{"compound": "CaIrP", "space_group": "P213", "system": "(001) face, 6.1 Å thick film", "method": "DFT-PBEsol", "theoretical band gap Eg [eV]": 0.0}